Crystal	Space group	Case	Theory	Remark	Result
Mg5Zn2O7	C2/m	+1.5% uniaxial strain along [010]	rigid-ion Morse (force field)	-	elastic strain energy 1.471 meV per atom; uniaxial tensile stress (negative in compression) 3.263 GPa
2H-SiGe	-	-2.4% uniaxial strain parallel to [112̄0]	Tersoff (force field)	-	elastic strain energy 5.568 meV per atom; uniaxial tensile stress (negative in compression) -3.444 GPa
InScO3	P3m1	-1.2% biaxial strain in the (11-20) plane	DFT (PBEsol)	-	elastic strain energy 2.262 meV per atom; avg. in-plane stress (+ = tension) -2.444 GPa
Rb₄GaVF₁₂	P3̄m1	+1.5% uniaxial strain parallel to [0001]	DFT (PBEsol)	-	elastic strain energy 0.110 meV per atom; uniaxial tensile stress (negative in compression) 0.173 GPa
WTe₂	-	isolated sheet, biaxially strained in plane by -0.8%	LAK	-	elastic strain energy 1.647 meV per atom; mean in-plane 2D stress (positive = tensile) -0.860 N/m
Ti2AlN	P63/mmc	-2.4% biaxial strain in the (0001) plane	SevenNet-0 (machine-learned potential)	-	elastic strain energy 11.03 meV per atom; avg. in-plane stress (+ = tension) -5.647 GPa
β-PbO2	P42/mnm	-3% uniaxial strain along [001], other dimensions held	DFT (PBE)	-	elastic strain energy 11.36 meV per atom; uniaxial tensile stress (negative in compression) -8.082 GPa
Cs₂Al₂SO₃	R3̄m	biaxially strained by +1.5% in the (0001) plane	MACE-MPA-0 (machine-learned potential)	-	elastic strain energy 5.052 meV per atom; avg. in-plane stress (+ = tension) 2.538 GPa
Ti₃GeO₈	Cmmm	biaxially strained by +2.4% in the (010) plane	MACE-MPA-0 (machine-learned potential)	-	elastic strain energy 19.31 meV per atom; avg. in-plane stress (+ = tension) 11.77 GPa
delta-MoN	P6₃mc	biaxially strained by -2% in the (0001) plane	DFT-LDA	doubtful	elastic strain energy 16.57 meV per atom
hcp Ir	P63/mmc	-1.5% biaxial strain in the (11-20) plane	MACE-MPA-0 (machine-learned potential)	-	elastic strain energy 13.54 meV per atom; avg. in-plane stress (+ = tension) -10.18 GPa
CoNi4Si10	I4/mmm	+1% biaxial strain in the (001) plane	GFN1-xTB (tight binding)	-	elastic strain energy 0.479 meV per atom; avg. in-plane stress (+ = tension) 0.503 GPa